DFT results

Calculations on LaNd2TaO7 [Cmcm] (elements: La and Nd) with HSE06 yield an energy of the cheapest swap of La and Nd of 0.13 eV.